Computed values

crystal & symmetry & system & theory & remark & result \\
\hline
aqueous [Mn(C2H3O2)2(H2O)3] & - & distorted octahedral, sextet, ligand bound by 3 carboxyl O; ligand, in any protonation state: acetate & ωB97M-V/SMD//B3LYP-D4 with no outer waters & - & IAO net charge q(Mn) 1.43 e; mean intrinsic atomic orbital charge per acetate ligand -0.78 e; average H2O ligand charge (IAO) 0.04 e; intrinsic atomic orbital (IAO) charge of the most positive hydrogen 0.432 e; Mn spin population 4.80 \\
α-cristobalite SiO$_2$(101) surface with 2.4 OSi(CH3)3 and 2.4 OH groups per nm² & - & C atom (in C10H10Ni; bonded to H, 2 C and Ni; one of 8 alike) of reacted NiCp2 (turned into C11H13Ni (with CH3 from the slab, on Si)), adsorbed at an areal density of 0.61/nm² & r2SCAN ΔSCF on r2SCAN+rVV10 geometries & its lab check passed, but had no case like this; one of several forms of this termination; other products may be lower & BE(C 1s) relative to E$_{vac}$ of the surface prior to adsorption (single-line experimental calibration) 288.88 eV \\
TiTaN$_2$ & I4$_1$/amd, #141 & Pd$_{i}$ defect, chemically ordered alloy & DFT (r2SCAN) & - & Pd Bader charge -0.06 e; μ(Pd) 0 Bohr magnetons; relaxation volume ΔV$_{rel}$ 25.0 Å3; shortest palladium-nitrogen distance 1.98 Å; shortest palladium-titanium distance 2.22 Å \\
hydroxylated α-Al2O3(0001), with 15.3 bridging OH per nm² & - & reaction O-H* + (O)2Zr(NMe2)2* → (O)3Zr(NMe2)* + HNMe2 (later ligand exchange; following O-H* + Zr(NMe2)4 → O-Zr(NMe2)3* + HNMe2 and then O-H* + O-Zr(NMe2)3* → (O)2Zr(NMe2)2* + HNMe2; the grafted Zr is bonded to two O and one OH of the surface), 1.37 nm² cell & r2SCAN+rVV10 & - & E$_{HOMO}$ (slab, vs. vacuum, before reaction) -4.35 eV; E$_{LUMO}$ of the slab vs. vacuum (before the step) -0.90 eV; change in the slab's outward dipole per supercell on going from the initial surface to the saddle point 0.13 e Å \\
initially bare Si(100), with buckled dimers (p(2×2)), then modified (added H: 1.7 per nm²) & - & recoil ejection of H from the surface, kick along the outward normal to the H atom, which has 1 H-Si bond to the surface and is outermost, 1.18 nm² cell at 0 K & RPBE on r2SCAN geometries & the same calculation in r2SCAN missed its lab check on differences between elements' cohesive energies & frozen-geometry removal energy E$_{rem}$ of neutral H 3.33 eV \\
amorphous TiSi2O6 & - & one NH3 molecule, at one cell's bottleneck, in a ring of 1 Ti, 5 Si and 6 O atoms, centred 1.66 Å from the nearest atom of the undisturbed glass, closest contact H to O 1.76 Å & rev-vdW-DF2 on r2SCAN+rVV10 geometries & not checked against measurements; a learned potential made the glass; one of the path's saddles is unconfirmed, so the barrier may be too low; a lower path may be missing & percolation barrier for permeation through the glass, measured from the free gas 0.35 eV; bottleneck energy of the easiest diffusion path through the glass, relative to the most stable site 1.36 eV \\
gas-phase ligand exchange Pt(CH3)2(cod) + SiH3N(CH3)2 → Pt(N(CH3)2)(CH3)(cod) + SiH3CH3 & - & cod: 1,5-cyclooctadiene & ωB97M-V//ωB97X-D3(BJ) & not checked against measurements & enthalpy barrier at 298 K with respect to the free reactants on the singlet potential energy surface 146.4 kJ/mol \\
amorphous In-Ga-Zn oxide (In:Ga:Zn = 3:2:1) & - & In atom (with a share of the trapped electrons; neighbours O at 2.10, 2.16, 2.25 and 2.35 Å; nearest metal In at 2.94 Å; 1.9 Å from the defect) at an O vacancy with one H 2.4 Å away (charge -1; as H on metal; the missing O was bonded to 1 In, 1 Ga and 2 Zn; the metals nearest to the vacant site are In at 1.7 Å, In at 1.9 Å, Ga at 2.5 Å, In at 2.5 Å and In at 3.4 Å) & HSE06 on r2SCAN geometries & such values missed their lab check, which had only other elements; a learned potential made the glass; it may ionize in a larger cell; metals trap two of the electrons, and in HSE06 such forms are almost never as stable as charge +1; the sign means little, as η is near 1 & QCC C_Q for In-115 -235 MHz; EFG asymmetry parameter η 0.86 \\
the gas-phase protolysis WOF4 + (CH3)2NNH2 → WO(CH3N(CH3)NH)F3 + HF & - & - & PW6B95-D3(BJ)//ωB97X-D3(BJ) & the same calculation in ωB97M-V missed its lab check on activation energies; the saddle lies below the separated products & enthalpy barrier at 298 K with respect to the free reactants on the singlet potential energy surface -19.4 kJ/mol \\
tetragonal (P42/nmc) ZrO2 with Sc on 12.5% of the cation sites and compensating vacancies on 3.12% of the O sites & - & clamped to the polar phase's (001) plane at +2% biaxial strain, in its own lowest orientation, one quasi-random Zr28Sc4O62 cell & r2SCAN+rVV10 & this method missed its lab check; the polar phase is strongly distorted; the tetragonal cell is distorted, and is tetragonal only on average & energy referenced to the polar Pca21 film -25.7 meV per formula unit \\
zinc-blende GaAs & F-43m & As on Ga's site next to a vacancy of Ga, charge -2, spin 1/2, about Cs symmetry, nucleus: As with 4 As at 2.50 to 2.58 Å, part of the defect, 2.58 Å from the atom with the most spin & hybrid DFT (HSE06) & the isotropic part lacks core polarization; in a test radical the isotropic part was over 25% off the all-electron value & ⁷⁵As principal hyperfine coupling constant of smallest magnitude 2515 MHz; ⁷⁵As A-tensor principal value (second largest in magnitude) 2519 MHz; ⁷⁵As A-tensor principal value A$_3$ (ordered by increasing magnitude) 2567 MHz \\
polar o-Hf$_{0.5}$Zr$_{0.5}$O$_2$ co-doped on the cation sublattice with Y (12.5%) and W (6.25%) & - & zero external stress, single Hf$_{13}$Zr$_{13}$Y$_4$W$_2$O$_{64}$ SQS cell, concerted ferroelectric switching by O migration across the cation layers via Pbcm & DFT (PBEsol) & the same calculation in r2SCAN+rVV10 missed its lab check; real films switch at far lower fields & forward-switching intrinsic E$_c$, from the steepest gradient of the energy–polarization path 20.3 MV/cm; intrinsic coercive field for backward switching, from the steepest slope of the energy path 20.2 MV/cm \\
amorphous oxide with a metal composition of In:Ga:Zn = 4:1:1 & - & O atom (bonded to 3 In and 1 Ga; to 4 In and 1 Ga without the defect; 2.55 Å from the defect) at an O vacancy holding two H (charge +2; as one H on metal and a hydroxyl; the missing O was bonded to 3 In; nearest metals In at 2.1 Å, In at 2.1 Å, In at 2.2 Å, In at 3.0 Å and In at 3.5 Å) & LAK on r2SCAN geometries & such values missed their lab check; a learned potential made the glass; the structure isn't a minimum in HSE06 & C_Q(¹⁷O) 2.77 MHz \\
hydroxylated bixbyite In$_2$O$_3$(111) surface with 3.4 bridging OH groups per nm² & - & C atom (in C4H12NSi; bonded to 2 H, N and C; one of 2 alike) of the adsorbed product of the step O-H* + SiH2(NEt2)2 → O-SiH2(NEt2)* + HNEt2, adsorbed at an areal density of 0.56/nm² & r2SCAN+rVV10 & the product may have lower forms & distance from C to its nearest bonded H neighbour 1.09 Å; longest C–H bond length 1.10 Å; C-N bond distance 1.50 Å; bond length d(C-C) 1.52 Å; Δz above the uppermost heavy atom of the adsorbate-free surface 1.9 Å \\
β-Si$_3$N$_4$(0001) slab with 6.0 NH$_2$ and 6.0 NH surface sites per nm² & - & reaction N-WF3(NH2)2* + NH3 → N-WF2(NH2)3* + HF (co-reactant's ligand exchange; following N-H* + WF6 → N-WF5* + HF and then N-WF5* + NH3 → N-WF4(NH2)* + HF and then N-WF4(NH2)* + NH3 → N-WF3(NH2)2* + HF; the grafted W is bonded to one N of the surface; one surface proton has also moved), 1.50 nm² supercell & transition-state theory on HSE06-D3(BJ)//r2SCAN+rVV10 & r2SCAN+rVV10 missed its lab check on barriers; a higher saddle may lie on the way; the products lie above the transition state; this method's largest rise lies between other states & log10 of the gas-surface reaction rate per available site (s⁻¹) at a reactant partial pressure of 1 Torr and 100 °C -2.3; log10 of the gas-surface reaction rate per available site (s⁻¹) at a reactant partial pressure of 1 Torr and 200 °C -1.2; log10 of the gas-surface reaction rate per available site (s⁻¹) at a reactant partial pressure of 1 Torr and 300 °C -0.4; log10 of the gas-surface reaction rate per available site (s⁻¹) at a reactant partial pressure of 1 Torr and 400 °C 0.1 \\
amorphous InGaZnO4 (cooled at 3 K/ps) & - & O atom (bonded to 2 In and 1 Zn; 1.56 Å from the defect) at an O vacancy holding two H (charge +2; as one H on metal and a hydroxyl; the missing O was bonded to 2 In and 2 Zn; nearest metals In at 2.1 Å, In at 2.1 Å, Zn at 2.2 Å, Zn at 2.5 Å and Ga at 3.4 Å) & DFT (r2SCAN) & not checked against measurements; a learned potential made the glass; without the cell's charged background, about 0.2 eV higher per unit of positive charge; with the core hole its sign may differ & O 1s XPS binding energy shift (initial-state approximation) referenced to the mean of all O sites in the defect-free film 0.04 eV; initial-state O 1s core-level binding energy shift relative to the same atom in the defect-free structure 0.44 eV \\
amorphous oxide with a metal composition of In:Ga:Zn = 2:3:1 & - & Zn atom (bonded to 4 O at 1.88 to 2.19 Å), quenched, defect-free, sample ID 4 & LAK on r2SCAN geometries & such values missed their lab check; a learned potential made the glass & ⁶⁷Zn NMR quadrupolar coupling parameter C_Q 34.6 MHz \\
TaN & P-62m, #189 & Na in solid solution, rich limits from the elemental reference phases or the onset of spontaneous vacancy formation, neglecting secondary compound phases & PBEsol on r2SCAN geometries & the same calculation in r2SCAN missed its lab check; may not be converged with the cell's size; this route is in doubt & equilibrium E$_a$ for Ta-vacancy-assisted diffusion from the ground-state site, Ta-rich 7.56 eV; equilibrium activation energy Q for diffusion via Ta vacancies in the N-rich limit, measured from its lowest-energy site 4.87 eV \\
Mo on Si's site near the interface of amorphous SiO2 on monolayer MoS2 & - & 3.1 Å into the amorphous SiO2 from interface 2, at a site bonded to 4 O, Fermi level at the VBM of monolayer MoS2, against bcc Mo and Si & HSE06+D3(BJ) & one site in one model; a hybrid's energy for a metal is a doubtful reference; not checked against measurements & formation energy (q = +1) 3.88 eV \\
monoclinic ZrO2 & P21/c & La on Zr's site next to Ta on Zr's site, charge +1, spin 1/2, about C1 symmetry, nucleus: O with 1 O at 2.09 Å, 1 Ta at 2.12 Å and 3 Zr at 2.22 to 2.71 Å, with the most spin & r2SCAN on HSE06 geometries & a lower, rearranged state exists; in a test radical the isotropic part was over 25% off the all-electron value & isotropic part of the ¹⁷O hyperfine tensor -93.9 MHz; anisotropic ¹⁷O hyperfine coupling constant b (A∥ = a + 2b) -85.4 MHz \\
gas-phase formation of TaH$_3$I$_2$ and HI from TaH$_2$I$_3$ and H$_2$ by protonolysis & - & - & ωB97M-V//ωB97X-D3(BJ) & - & Eckart transmission coefficient for the highest-energy transition state at 100 °C 1.1; Eckart transmission coefficient for the highest-energy transition state at 200 °C 1; Eckart transmission coefficient for the highest-energy transition state at 300 °C 1; Eckart transmission coefficient for the highest-energy transition state at 400 °C 1 \\
WC & P-6m2 & Ir migration by the vacancy mechanism, on C's site, paired with a vacancy of C, rich limits set by the pure elements or spontaneous vacancies, ignoring other compounds & PBEsol on r2SCAN geometries & the same calculation in r2SCAN missed its lab check; diffusion in real samples may be far faster & diffusion activation energy at the equilibrium vacancy concentration under W-rich conditions 4.65 eV; diffusion activation energy at the equilibrium vacancy concentration under C-rich conditions 5.14 eV \\
O-precovered Ru(0001) (0.25 ML, hcp sites, 2×2) & - & F atom (bonded to 2 Ru of the surface) of the adsorbed product of the step WF6 → WF5* + F*, adsorbed at an areal density of 0.99/nm² & r2SCAN+rVV10 & the product may have lower forms & shortest adsorbate–surface F–Ru distance 2.13 Å; F-Ru bond length to surface (max) 2.17 Å; Δz above the uppermost heavy atom of the adsorbate-free surface 0.5 Å \\
wurtzite AlN & P63mc & Zr on Al's site next to Zr on Al's site, charge +1, spin 1/2, about Cs symmetry, nucleus: Zr with 4 N at 2.04 to 2.09 Å, part of the defect and with the most spin, mean of 2 alike & hybrid DFT (HSE06) & hardly checked against measurements for such a metal; the orbital term is left out, and may be large; the isotropic part lacks core polarization & ⁹¹Zr anisotropic hyperfine coupling constant b (A∥ = a + 2b) -25.5 MHz \\
Ti2AlN & P63/mmc & Pt on Ti's site & RPBE on r2SCAN geometries & not checked against measurements & heat of solution of platinum (references: bulk Pt and bulk Ti) 1.73 eV \\
fluorinated monoclinic HfO2(-111), with 18.3 F per nm² & - & surface Hf atom (bonded to 5 F and 2 O, and to Cl of the adsorbate; 1.0 Å below the adsorbate-free surface's top heavy atom) beside intact adsorbed TaCl5, coverage 0.76 per nm² & PBEsol ΔSCF on r2SCAN+rVV10 geometries & its lab check passed, but had no case like this; the surface is metastable, as it has a lower form; partly dissociated, with a bond stretched by over 18%; its calibration, in a metal, may not carry over; a bond of the surface opens; less sure, as electrons probably drifted into a level that the hole pulls down; less sure for a transition metal in a compound & BE(Hf 4f7/2) relative to E$_{vac}$ of the surface prior to adsorption (single-line experimental calibration) 25.10 eV \\
amorphous indium-gallium oxide (3:1 In:Ga) & - & O atom (bonded to 2 In and 1 Ga; 2.51 Å from the defect) at interstitial H (charge -1; as H on metal; nearest metals In at 2.0 Å, In at 2.1 Å, In at 2.1 Å, In at 2.4 Å and In at 4.0 Å) & DFT (r2SCAN) & not checked against measurements; a learned potential made the glass; usually not the lowest form at this charge; without the cell's charged background, about 0.2 eV higher per unit of positive charge; with the core hole its sign may differ & O 1s XPS binding energy shift (initial-state approximation) referenced to the mean of all O sites in the defect-free film -0.35 eV; initial-state O 1s core-level binding energy shift relative to the same atom in the defect-free structure -0.22 eV \\
H_i at the Σ5 (310)[001] STGB in fcc Cu & - & uniaxial tensile strain along the GB normal at 0 K with fixed transverse dimensions, one hydrogen atom per 0.20 nm² of GB, bicrystal of 40 sites, 3.6 Å wide at its narrowest, 12 Å between GBs & DFT (r2SCAN) & - & mean lateral stress at the peak normal stress (tension positive) 10.6 GPa; boundary shear stress at the highest normal stress 0.0 GPa \\
layered hexagonal (held flat) AlN with Ca on 8.33% of the cation sites and Sn on 8.33% of the cation sites & - & stress-free, one quasi-random Al40Ca4Sn4N48 cell & DFT (LDA) & not checked against measurements & lattice constant a 3.362 Å; c-axis lattice constant 4.252 Å \\
gas-phase abstraction Rh(EtCp)(CO)2 + NH$_2$ → Rh(cyclo[C(CH$_2$CH$_2$)CHCHCHCH])(CO)$_2$ + NH$_3$ & - & - & transition-state theory with Eckart tunneling on PBE0-D3(BJ)//ωB97X-D3(BJ) & not checked against measurements & log10 of the high-pressure-limit rate constant (cm³ molecule⁻¹ s⁻¹) at 100 °C -15.5; log10 of the high-pressure-limit rate constant (cm³ molecule⁻¹ s⁻¹) at 200 °C -15.2; log10 of the high-pressure-limit rate constant (cm³ molecule⁻¹ s⁻¹) at 300 °C -14.9; log10 of the high-pressure-limit rate constant (cm³ molecule⁻¹ s⁻¹) at 400 °C -14.7 \\
amorphous oxide with a metal composition of In:Ga:Zn = 1:4:1 & - & O atom (bonded to 1 In and 3 Ga; 3.35 Å from the defect) at an O vacancy (charge 0; the missing O was bonded to 1 In and 2 Ga; nearest metals Ga at 1.8 Å, In at 1.8 Å, Ga at 2.6 Å, Ga at 3.3 Å and Ga at 3.3 Å) & DFT (r2SCAN) & not checked against measurements; a learned potential made the glass; with the core hole its sign may differ & O 1s XPS binding energy shift (initial-state approximation) referenced to the mean of all O sites in the defect-free film 0.42 eV; initial-state O 1s core-level binding energy shift relative to the same atom in the defect-free structure -0.08 eV \\
initially bare 4H-SiC(11-20) slab + 18.6 H nm⁻² & - & 1.07 nm² surface cell & r2SCAN+rVV10 & a rebuilt layer, which a real surface needn't reach; this method missed its lab check on level shifts & vacuum-level shift ΔE$_{vac}$ from the unmodified surface, with the slab-interior potential as reference -0.85 eV \\